Calculated properties

When the (11-20) surface of Na3CuSe2 in R-3c is calculated with the study of adsorption in HSE06+D4 (starting from r2SCAN's structures), the adsorption energy E_ads of CO calculated using HSE06 with the D4 dispersion correction is -0.25 eV.
We ran r2SCAN+rVV10 on lithium hexafluoroaurate in R-3 and found that its compression modulus is 33 GPa.
We ran r2SCAN on Hf3Au2N2(0001) in R-3m and found that its electron work function is 4.29 eV.
When TiGeTe in P4/nmm is calculated with r2SCAN, the shear modulus G is 32 GPa and the E is 75 GPa.
We ran HSE06 on beta-tantalum oxide nitride and found that its formation energy from the elements is -2.03 eV atom⁻¹.
We ran the study of doping limits (r2SCAN, against HSE06's band edges) on barium pentatitanate in P21/c and found that its E_CBM − E_pin for n-type doping is -0.02 eV and its p-type doping limit above the VBM is 2.11 eV.
When Na15Ag(CN2)8 in Cm is calculated with derived from HSE06, and from the study of self-trapping (r2SCAN, with the carrier's self-interaction removed), the calculated band gap minus the self-trapped hole level depth is 1.97 eV.
We ran HSE06 on Sr4GeSi3O8(OH)8 in P1 and found that its calculated E_gap is 6.57 eV.